DFT results

uncovered (111) face of CoSi₂ with a terminal silicon–cobalt–silicon trilayer, intact adsorbed Ta(NMe2)5, coverage 0.91 per nm² / r2SCAN on r2SCAN+rVV10 geometries (remark: at best metastable, as a reacted form is lower) / work function with the adsorbate: 3.20 eV
Ti substituting for Si at the (131) twin boundary in C54 TiSi2, one antisite atom per 0.73 nm², with a the shortest axis and c the longest / RPBE (remark: not checked against measurements) / Rice-Wang change in the work of separation per antisite atom (negative if embrittling) (antisite atom at its most stable site on either fracture surface): -0.04 eV
amorphous SiO2 with 4.1 OH per nm², reaction [C4H11O2Si]* + Mo(CO)6 → [C4H11O2Si]Mo(CO)5* + CO at a full inhibitor layer of butyltrihydroxysilane (bound by Si(nBu)(OH)3 + H* → SiC4H11O2* + H2O; 2.8 per nm²), less one molecule per cell,, 1.45 nm² cell, gas at 10 Pa / transition-state theory on ωB97M-V//r2SCAN+rVV10 (remark: not checked against measurements; one patch of a glass that a learned potential made; the slab has a lower form; with estimated vibrations) / log10 of the net rate per site in s⁻¹, ignoring competing reactions (150 °C): -6.4 / log10 of the net rate per site in s⁻¹, ignoring competing reactions (250 °C): -5.2 / log10 of the net rate per site in s⁻¹, ignoring competing reactions (350 °C): -4.3
a-HfO₂ (6.7 OH/nm²), full inhibitor layer of diethyl disulfide (bound by Et2S2 → Et2S2*), 1.19 nm² cell, 0.8 molecules per nm² / transition-state theory on HSE06-D3(BJ)//r2SCAN+rVV10 (remark: r2SCAN+rVV10 missed its lab check on layers' densities and losses; one more molecule would fit; one patch of a glass that a learned potential made; this layer may not form) / log10 of the rate constant of molecular desorption in s⁻¹ (150 °C): 1.1 / log10 of the rate constant of molecular desorption in s⁻¹ (250 °C): 4.2 / log10 of the rate constant of molecular desorption in s⁻¹ (350 °C): 6.3 / log10 of the rate constant of molecular desorption in s⁻¹ (450 °C): 7.8
amorphous mixed oxide of indium, gallium and zinc in the atomic proportions 10:1:1, Ga atom (bonded to 4 O; 2.35 Å from the defect) at interstitial H (charge +1; as a hydroxyl; nearest metals Ga at 2.4 Å, In at 2.6 Å, In at 2.9 Å, In at 3.1 Å and In at 3.3 Å) / HSE06 on r2SCAN geometries (remark: such values missed their lab check; a learned potential made the glass; includes a lasting rearrangement of the glass) / quadrupole coupling C_Q of ⁷¹Ga: 19.2 MHz
pristine ruthenium (0001) substrate, In atom (in ClIn; bonded to Cl, and to 3 Ru of the surface) of reacted InCl3 (split into ClIn (on Ru) and 2 × Cl (on Ru)), coverage 0.99 per nm² / RPBE ΔSCF on r2SCAN+rVV10 geometries (remark: its lab check passed, but had no case like this; its calibration, in a metal, may not carry over; other products may be lower) / core-level In 3d5/2 binding energy (from the Fermi level, calibrated to one measured line): 443.95 eV
amorphous mixed oxide of indium, gallium and zinc in the atomic proportions 3:1:2, O atom (bonded to 3 In and 1 Zn; to 2 In and 1 Zn without the defect; 3.31 Å from the defect) at interstitial H (charge +1; as a hydroxyl; nearest metals Zn at 2.2 Å, Ga at 2.5 Å, In at 2.6 Å, In at 2.9 Å and In at 2.9 Å) / DFT (r2SCAN) (remark: not checked against measurements; a learned potential made the glass; without the cell's charged background, about 0.2 eV higher per unit of positive charge; with the core hole its sign may differ) / initial-state O 1s binding-energy shift (relative to its element's mean in the defect-free film): -0.13 eV / initial-state O 1s binding-energy shift (relative to the same atom without the defect): 0.29 eV
SiGe (F-43m) with N on 6.25% of the Si sites (1.5×10²¹ cm⁻³), ordered alloy, periodic array of neutral dopants, at the undoped r2SCAN lattice, no spin-orbit coupling / LAK on r2SCAN geometries (remark: not checked against measurements) / calculated mean energy of the majority-spin impurity band in the gap (above the valence band edge): 0.69 eV / calculated bottom of the majority-spin impurity band in the gap (above the valence band edge): 0.18 eV / calculated top of the majority-spin impurity band in the gap (above the valence band edge): 0.86 eV / filling of the majority-spin impurity band in the gap: 68 % / share on N of the majority-spin impurity band in the gap: 14 % / share on N's neighbors of the majority-spin impurity band in the gap: 40 %
isolated system of one neutral nitrogen atom and one neutral bismuth atom, lowest electronic state found, relative to the separate atoms / scalar-relativistic LDA (remark: not checked against measurements; lacks spin-orbit coupling, which matters here) / interaction energy (0.8 Å apart): 189.5 eV / interaction energy (0.9 Å apart): 118.2 eV / interaction energy (1 Å apart): 74.29 eV / interaction energy (1.1 Å apart): 45.31 eV / interaction energy (1.2 Å apart): 26.11 eV / interaction energy (1.3 Å apart): 13.64 eV
amorphous Ta2O5 with 4.7 OH per nm², reaction O-H* + MoCl5 → O-MoCl4* + HCl at a full inhibitor layer of acetylacetone (enol) (bound by Hacac + OH* → C5H7O2* + H2O; 3.1 per nm²), 1.27 nm² cell, gas at 10 Pa / transition-state theory on optB88-vdW//r2SCAN+rVV10 (remark: not checked against measurements; one patch of a glass that a learned potential made; the slab has a lower form; with estimated vibrations) / log10 of the rate constant of the reaction from the adsorbed state in s⁻¹ (400 °C): 3.6
amorphous InGaZnO4 of low density (5.53 g/cm³), Ga atom (bonded to 4 O; 3.50 Å from the defect) at an O vacancy holding two H (charge 0; as two H on metals; the missing O was bonded to 1 In and 2 Ga; nearest metals Ga at 1.6 Å, In at 2.2 Å, Ga at 2.5 Å, Zn at 2.9 Å and Ga at 3.6 Å) / DFT (r2SCAN) (remark: not checked against measurements; a learned potential made the glass; with the core hole its sign may differ) / initial-state Ga 1s binding-energy shift (relative to its element's mean in the defect-free film): -0.20 eV / initial-state Ga 1s binding-energy shift (relative to the same atom without the defect): 0.10 eV
monoclinic (P21/c) Hf0.5Zr0.5O2 with Sr on 6.25% of the cation sites and compensating vacancies on 3.12% of the O sites, stress-free, one quasi-random Hf15Zr15Sr2O62 cell / hybrid DFT (HSE06) (remark: not checked against measurements) / shortest edge of the pseudocubic cell: 5.148 Å / middle edge of the pseudocubic cell: 5.228 Å / longest edge of the pseudocubic cell: 5.327 Å